bare TiN(100), tricarbonyl(trimethylenemethane)ruthenium adsorbed on a full inhibitor layer of 1,3-diisopropylimidazol-2-ylidene (bound by IiPr → C9H15N2* + ½ H2; 1.7 per nm²), less one molecule per cell,, 1.78 nm² cell, gas at 10 Pa by transition-state theory on optB88-vdW//r2SCAN+rVV10 (remark: not checked against measurements; with estimated vibrations) => log10 of the fractional coverage of physisorbed or chemisorbed intact molecules in equilibrium with the gas at 250 °C, not counting reactions -2.4
amorphous Ta2O5 with 4.7 OH per nm², carrying the product of O-H* + Ru(acac)2(CO)2 → O-Ru(acac)(CO)2* + Hacac, H2 adsorbed, 1.27 nm² cell by r2SCAN+rVV10 (remark: one patch of a glass that a learned potential made; the precursor's own reaction is doubtful; the reference surface relaxed to a lower form; the slab has a lower form) => change in surface dipole moment per simulation cell upon adsorption (positive when its positive end faces outward) 0.01 e Å, zero-point vibrational energy correction to E_ads 0.04 eV, ΔS_ads (harmonic, 250 °C, 1 bar) -65 J/(mol K)
bare Cu(111), reaction [C3H2N2]H* + Ru(EtCp)2 → [C3H2N2]Ru(EtCp)* + EtCpH (Ru(EtCp)2 = bis(ethylcyclopentadienyl)ruthenium) at a full inhibitor layer of imidazole (bound by imidazole → C3H3N2* + ½ H2; 6.1 per nm²), less one molecule per cell,, 1.48 nm² cell by r2SCAN+rVV10 (remark: not checked against measurements; a spectator ligand has slipped on or left its metal) => ΔE, separated reactants → adsorbed products 2.76 eV
amorphous TiO₂ surface with 4.1 OH per nm², after ligand-exchange chemisorption O-H* + Ru(dmpd)2 → O-Ru(dmpd)* + Hdmpd, reaction Ru(dmpd)* + H2 → RuH(dmpd)* + H* (with that H on an atom that held the fragment), 1.46 nm² cell by r2SCAN+rVV10 (remark: one patch of a glass that a learned potential made; the precursor's own reaction is doubtful) => qB(reacting O, TS) from Bader charge analysis -1.03 e, qB(reacting Ru, TS) from Bader charge analysis 0.83 e
amorphous Si₃N₄, surface groups: 4.3 NH₂/nm² + 4.3 NH/nm², bis(ethylcyclopentadienyl)ruthenium adsorbed on a full inhibitor layer of pinacolborane (bound by HBpin + H* → BC6H12O2* + H2; 1.7 per nm²), 1.16 nm² cell, gas at 10 Pa by transition-state theory on optB88-vdW//r2SCAN+rVV10 (remark: not checked against measurements; one patch of a glass that a learned potential made; the slab has a lower form; with estimated vibrations) => log10 of the fractional coverage of physisorbed or chemisorbed intact molecules in equilibrium with the gas at 250 °C, not counting reactions -5.7
clean ruthenium (0001) surface, reaction MeSO3H → CH3O3S* + H* (by C-H scission; MeSO3H = methanesulfonic acid), 1.01 nm² cell by r2SCAN+rVV10 (remark: not checked against measurements) => reaction energy to the adsorbed products relative to the separated reactants (annealed surface) -1.90 eV
hydroxylated monoclinic ZrO2(-111), with 4.5 bridging OH per nm², carrying the product of O-H* + Mo(MeCp)(CO)2(NO) → O-Mo(CO)2(NO)* + MeCpH, reaction Mo(CO)2(NO)* + H2 → Mo(CO)(NO)(H2)* + CO (with further changes of bonds, with the co-reactant's H-H bond parted), 1.33 nm² cell, gas at 10 Pa by transition-state theory on rev-vdW-DF2//r2SCAN+rVV10 (remark: not checked against measurements; the reference surface relaxed to a lower form) => Arrhenius parameter Ea for the rate constant from the adsorbed state at 250 °C 1.02 eV, common logarithm of the forward reaction rate coefficient (per second, from the adsorbed state) at 250 °C 0.3, log10 of the back-reaction rate constant in s⁻¹ at 250 °C 12.4, log10 of the reaction probability at 250 °C -12.0
bare Mo(110), reaction [C2H5S]* + Mo(CO)6 → [C2H5S]Mo(CO)5* + CO at a full inhibitor layer of diethyl sulfide (bound by Et2S → C2H5S* + C2H5*; 2.6 per nm²), 1.54 nm² cell by optB88-vdW//r2SCAN+rVV10 (remark: not checked against measurements) => ΔE, separated reactants → adsorbed products 0.19 eV, energy of the separated products relative to the separated reactants 0.90 eV
(2×1)-reconstructed Si(100) with each dimer capped by one NH₂ and one H (NH₂ groups all on the same side of the row), reaction N-H* + Ru(EtCp)2 → N-Ru(EtCp)* + EtCpH (Ru(EtCp)2 = bis(ethylcyclopentadienyl)ruthenium) at a full inhibitor layer of butanethiol (bound by BuSH + NH2* → C4H9S* + NH3; 3.4 per nm²), less one molecule per cell,, 1.18 nm² cell, gas at 10 Pa by transition-state theory on rev-vdW-DF2//r2SCAN+rVV10 (remark: not checked against measurements; crowded by its periodic images; with estimated vibrations) => log10 of the net turnover frequency in s⁻¹ at 150 °C, neglecting competing reactions -30.8, log10 of the net turnover frequency in s⁻¹ at 250 °C, neglecting competing reactions -25.5, log10 of the net turnover frequency in s⁻¹ at 350 °C, neglecting competing reactions -21.9
a-SiO₂ (4.1 OH/nm²), reaction O-H* + LaCp3 → O-La(C5H5)2* + CpH (LaCp3 = tris(cyclopentadienyl)lanthanum) at a full inhibitor layer of (dimethylamino)trimethylsilane (bound by SiMe3(NMe2) + H* → SiC3H9* + C2H7N; 2.8 per nm²), 1.45 nm² cell, gas at 10 Pa by transition-state theory on r2SCAN+rVV10 (remark: not checked against measurements; a spectator ligand has slipped on or left its metal; one patch of a glass that a learned potential made; the slab has a lower form; with estimated vibrations) => log10 of the net turnover frequency in s⁻¹ at 150 °C, neglecting competing reactions -26.4, log10 of the net turnover frequency in s⁻¹ at 250 °C, neglecting competing reactions -21.7, log10 of the net turnover frequency in s⁻¹ at 350 °C, neglecting competing reactions -18.5
clean TiSi₂(001) with the C54 structure, reaction Ru(EtCp)(dmpd) → Ru(EtCp)* + dmpd* (Ru(EtCp)(dmpd) = (2,4-dimethylpentadienyl)(ethylcyclopentadienyl)ruthenium), 1.57 nm² cell by rev-vdW-DF2//r2SCAN+rVV10 (remark: r2SCAN+rVV10 missed its lab check on barriers; a higher saddle may lie on the way; its electronic state is in doubt; the adsorbed molecule has a nearly broken bond; the saddle may be that of another motion; the slab has a lower form) => activation barrier from the adsorbed state 0.67 eV
amorphous HfO2 with 6.7 OH per nm², reaction FC6H4NH2* → FC6H4NH2 at a full inhibitor layer of FC6H4NH2 (bound by FC6H4NH2 + OH* → C6H5NF* + H2O; 3.3 per nm²), 1.19 nm² cell by transition-state theory on rev-vdW-DF2//r2SCAN+rVV10 (remark: r2SCAN+rVV10 missed its lab check on layers' densities and losses; one patch of a glass that a learned potential made; the saddle may be that of another motion) => log10 of the net turnover frequency in s⁻¹ at 150 °C, neglecting competing reactions 6.0, log10 of the net turnover frequency in s⁻¹ at 250 °C, neglecting competing reactions 8.3, log10 of the net turnover frequency in s⁻¹ at 350 °C, neglecting competing reactions 9.8, log10 of the net turnover frequency in s⁻¹ at 450 °C, neglecting competing reactions 10.6
clean tungsten (110) surface, reaction CHO2* + H2O → HCOOH + OH* at a full inhibitor layer of HCOOH (bound by HCOOH → CHO2* + ½ H2; 7.4 per nm²), 1.48 nm² cell, gas at 10 Pa by transition-state theory on r2SCAN+rVV10 (remark: this method missed its lab check on layers' densities and losses) => Arrhenius parameter Ea for the rate constant from the adsorbed state at 250 °C 0.68 eV, log10(ν / s⁻¹) of the reaction out of the adsorbed state at 250 °C 12.4, common logarithm of the forward reaction rate coefficient (per second, from the adsorbed state) at 250 °C 5.9, log10 of the back-reaction rate constant in s⁻¹ at 250 °C 11.9, −kB d ln k_des/d(1/T) of the gaseous product at 250 °C 1.28 eV, lg(A/s⁻¹), desorption of the gaseous product, T = 250 °C 18.1
wurtzite-type CoO(0001) surface with a bridging OH coverage of 5.7 nm⁻² (model of the native oxide of Co), reaction Ru(tmm)(CO)3 → C7H5O3Ru* + H* (by C-H scission, and then H2O leaves to the gas; Ru(tmm)(CO)3 = tricarbonyl(trimethylenemethane)ruthenium) at a full inhibitor layer of butylphosphonic acid (bound by BuPO3H2 → PC4H10O3* + H*; 2.8 per nm²), less one molecule per cell,, 1.40 nm² cell, gas at 10 Pa by transition-state theory on r2SCAN+rVV10 (remark: not checked against measurements; from a constrained structure, not a true saddle; the highest top is that of the by-product's leaving; the true top may be higher; with estimated vibrations) => log10 of the net turnover frequency in s⁻¹ at 150 °C, neglecting competing reactions -10.5, log10 of the net turnover frequency in s⁻¹ at 250 °C, neglecting competing reactions -8.7, log10 of the net turnover frequency in s⁻¹ at 350 °C, neglecting competing reactions -7.4
dimerized (100) face of Si₀.₅Ge₀.₅ (2×1 reconstruction, every dimer atom singly H-terminated), reaction MoOCl4 → MoOCl3* + Cl* (opening one of the surface's Si-Ge bonds), 1.22 nm² cell, gas at 10 Pa by transition-state theory on optB88-vdW//r2SCAN+rVV10 (remark: r2SCAN+rVV10 missed its lab check on sticking probabilities; a lower path may exist; a spin crossing wasn't calculated; a structure isn't fully relaxed; an electron probably moves on adsorption; its electronic state is in doubt; one random arrangement of the alloy; other bonds change too; with estimated vibrations) => common logarithm of the forward reaction rate coefficient (per second, from the adsorbed state) at 250 °C 3.5
model Ru native oxide: disordered RuO₂ overlayer on Ru(0001), 3.8 OH per nm², reaction Ru(EtCp)2 → C14H17Ru* + H* (by C-H scission; Ru(EtCp)2 = bis(ethylcyclopentadienyl)ruthenium) at a full inhibitor layer of acetic acid (bound by AcOH + OH* → C2H3O2* + H2O; 3.8 per nm²), less one molecule per cell,, 1.57 nm² cell by optB88-vdW//r2SCAN+rVV10 (remark: not checked against measurements; from a constrained structure, not a true saddle; its electronic state is in doubt; one patch of a glass that a learned potential made; the reference layer relaxed to a lower form) => ΔE‡ relative to the separated reactants 0.63 eV, activation barrier from the adsorbed state 1.76 eV, change in transition-state energy due to the inhibitor (inhibited − uninhibited, most favorable site on each) 1.16 eV